Computed values

formula; symmetry; system; method; calculated band gap [eV]; experimental value
PbSiGe₂; C2/m, No. 12; +2% [010] uniaxial strain; AM05; 0.00; -
Ca₂HfOS₃; Immm, No. 71; -; LAK; 2.08; -
CaLa2Se4; Fd-3m; on the lattice of SrLa2Se4; r2SCAN; 2.71; -
CsBe₄P₃; P4/mmm, No. 123; -1% [100] uniaxial strain; HSE06; 1.41; -
ZrNi₂Si₂; I4/mmm, No. 139; -; HISS; 0.00; -
BiTeO; I4/mmm, No. 139; using the BiSeO cell parameters; PBEsol; 0.00; -
CaAgN; P42/mmc; -; HSE06; 1.22; -
SiC; I212121; -0.5% biaxial strain in the (001) plane; HSE06; 0.17; unstrained SiC (4H, P63mc): band gap = 3.2 eV (indirect)
Mo₆B₃C; Amm2, No. 38; -1% (001) biaxial strain; r2SCAN; 0.00; -
Zr₄NiGe; I422, No. 97; -; LDA; 0.00; -
Al₂BN₂P; Imm2, No. 44; -; HSE06; 1.76; -
Ra₄Sr₂Se₅S; C2/m, No. 12; -; PBEsol; 2.05; -
Hg4S3Se; I4/mmm; on the lattice of Cd4S3Se; LDA; 0.00; -
HfSeH₂; R3̄m, No. 166; -; HSE06+D3(BJ); 1.13; -
Ba₂MgCdZn₂Se₆; C2/m, No. 12; -0.8% (010) biaxial strain; PBEsol; 1.77; -
Li₃MoO₃F₃; R3, No. 146; at 3 GPa; DD-r2SCANH; 7.56; -